Simulation summary

[PET-OMat-S (machine-learned potential)] HgP₂Sr₂ (space group I4/mmm): mean atomic volume = 31.5 Å³/atom
[r²SCAN] YNiB2 (space group Amm2): mean atomic volume = 13.6 Å³/atom